Simulation summary

Cr2MnCoP2 (space group P21/m)
functional: r2SCAN
density: 6.60 g/cm³
energy above competing phases: -30 meV/atom
cohesive energy: 4.17 eV/atom
states at Fermi level: 0.12 per eV per atom

Pa2ZrO5S2 (space group P3m1)
functional: a fit to the RPA's screening (on r2SCAN's bands)
inverse range of the screening: 1.35 Å⁻¹

ordered Rb<sub>0.5</sub>K<sub>0.5</sub>NbO<sub>3</sub> (space group #8)
functional: r2SCANh
energy of formation: -2.74 eV per atom

L12 VIr<sub>3</sub>
functional: r2SCAN
bulk modulus: 349 GPa

LiMnP (space group #129)
functional: r2SCAN
density: 3.14 g/cm³
cohesive energy: 3.50 eV/atom
experimental value: density = 3.05 g/cm³ (LiMnP type, measured density)

NiOsTaTe<sub>2</sub> (space group #4)
functional: r2SCAN+rVV10
density: 11.07 g/cm³
cohesive energy: 5.65 eV/atom
states at Fermi level: 0.547 per eV per atom

NiVO<sub>3</sub> (space group #2)
functional: r2SCAN+rVV10
density: 5.46 g/cm³
energy above competing phases: 12 meV/atom

CsCu3Se2 (space group C2)
functional: HSE06
theoretical least direct gap: 3.08 eV
density: 3.89 g/cm³
energy above competing phases: 72 meV/atom